First-principles data

r2SCAN+rVV10 gives NH4La(C2O4)(SO4)·H2O (P21/c) an elastic constant (C46) of 4.4 GPa. r2SCAN gives LaSc₄ (I4/m) an elastic constant (C16) of -20.4 GPa. r2SCAN gives NdCdTl (P6₃/mmc) an elastic constant (C11) of 123 GPa, an elastic constant (C12) of 41.8 GPa, an elastic constant (C13) of 39.7 GPa, an elastic constant (C33) of 67.6 GPa and an elastic constant (C44) of 39.2 GPa. r2SCAN gives LaNiIr (Imma) an elastic constant (C44) of 49.3 GPa, an elastic constant (C55) of 53.0 GPa and an elastic constant (C66) of 35.5 GPa. r2SCAN gives Sc₃MgAu₄ (R-3m) an elastic constant (C11) of 171 GPa, an elastic constant (C12) of 84.1 GPa, an elastic constant (C13) of 67.6 GPa, an elastic constant (C33) of 176 GPa, an elastic constant (C44) of 33.9 GPa and an elastic constant (C14) of -6.8 GPa. r2SCAN+rVV10 gives SrCuScTe₃ (P2₁/m) an elastic constant (C46) of -0.6 GPa. r2SCAN gives Mg₅Zn (Pmma) an elastic constant (C11) of 82.3 GPa, an elastic constant (C12) of 27.9 GPa, an elastic constant (C13) of 23.9 GPa, an elastic constant (C22) of 62.0 GPa, an elastic constant (C23) of 30.9 GPa and an elastic constant (C33) of 81.9 GPa. r2SCAN gives Ca₂Pd₂Pt₂As₃ (I-4m2) an elastic constant (C11) of 151 GPa, an elastic constant (C12) of 74.7 GPa, an elastic constant (C13) of 90.5 GPa, an elastic constant (C33) of 178 GPa, an elastic constant (C44) of 28.2 GPa and an elastic constant (C66) of 24.9 GPa. r2SCAN predicts that La8Co3Pt (P1) has an elastic constant (C24) of 2.7 GPa, an elastic constant (C25) of -1.2 GPa, an elastic constant (C26) of 1.2 GPa, an elastic constant (C34) of -4.1 GPa, an elastic constant (C35) of 10.1 GPa and an elastic constant (C36) of -4.0 GPa. r2SCAN predicts that Sr₅NbN₅ (Pbcm) has an elastic constant (C11) of 137 GPa, an elastic constant (C12) of 40.6 GPa, an elastic constant (C13) of 55.9 GPa, an elastic constant (C22) of 146 GPa, an elastic constant (C23) of 50.0 GPa and an elastic constant (C33) of 130 GPa. r2SCAN predicts that ScMg₃ (P4/mmm) has an elastic constant (C11) of 74.7 GPa, an elastic constant (C12) of 17.1 GPa, an elastic constant (C13) of 40.1 GPa, an elastic constant (C33) of 49.3 GPa, an elastic constant (C44) of 50.9 GPa and an elastic constant (C66) of 20.5 GPa. r2SCAN predicts that La₂CuSbS₅ (Ima2) has an elastic constant (C11) of 124 GPa, an elastic constant (C12) of 46.0 GPa, an elastic constant (C13) of 52.8 GPa, an elastic constant (C22) of 101 GPa, an elastic constant (C23) of 38.8 GPa and an elastic constant (C33) of 94.7 GPa. r2SCAN gives Mg₂IrGa (P6₃/mmc) an elastic constant (C11) of 194 GPa, an elastic constant (C12) of 107 GPa, an elastic constant (C13) of 61.7 GPa, an elastic constant (C33) of 129 GPa and an elastic constant (C44) of 40.5 GPa. r2SCAN gives Pt₇InB₂ (C222) an elastic constant (C11) of 312 GPa, an elastic constant (C12) of 174 GPa, an elastic constant (C13) of 229 GPa, an elastic constant (C22) of 316 GPa, an elastic constant (C23) of 174 GPa and an elastic constant (C33) of 314 GPa. r2SCAN+rVV10 predicts that triclinic (NH₄)₂Mo₄O₁₃ has an elastic constant (C45) of -1.0 GPa, an elastic constant (C46) of 4.6 GPa and an elastic constant (C56) of -4.3 GPa. r2SCAN+rVV10 gives Y2ScTe3 (Immm) an elastic constant (C11) of 105 GPa, an elastic constant (C12) of 18.6 GPa, an elastic constant (C13) of 79.2 GPa, an elastic constant (C22) of 172 GPa, an elastic constant (C23) of 18.2 GPa and an elastic constant (C33) of 107 GPa.